DFT results

Compound & Symmetry & Case & Functional & Result \\
\hline
cementite-type Cr$_{3}$C & - & (0 1 0) slab, outermost layer Cr, subsurface CrC & DFT (r2SCAN) & directionally averaged tensile surface stress -0.1 N/m \\
YSc3O6 & P21/m & Zr on Sc's site, site 2e at 0.68 0.25 0.01 & DD-RSH-CAM & (0/+) donor level above the valence band 5.39 eV; (0/+) donor level below the conduction band 0.04 eV \\